Computed values

MACE-MPA-0+D3(BJ) (machine-learned potential) predicts that Mo3S5Se3W (P3m1) (-1.6% (0001) biaxial strain) has an energy relative to the unstrained structure of 9.032 meV per atom and a ⟨σ∥⟩ (tension positive) of -5.010 GPa. HSE06@PBE predicts that ordered Cd0.5Zn0.5Te (R3m) has a calculated energy band gap of 1.57 eV. AM05 gives GeO8Si2Sn (P2/m) an orientationally averaged effective hole mass (harmonic average) of 1.335 mₑ. optB88-vdW predicts that Se2Ti (P-3m1) (keeping the HfSe2 lattice) has a bulk modulus B0 of 15 GPa.